Compound & Space group & Functional & Result \\
\hline
Zn2(NH2)F3 & C2 & r²SCAN & hole self-trapping energy 1.46 eV; depth of the self-trapped hole's level 3.39 eV \\
La₂AcWO₆Cl₃ & P2₁/m & r2SCAN+rVV10 & net moment 0.00 μB/atom \\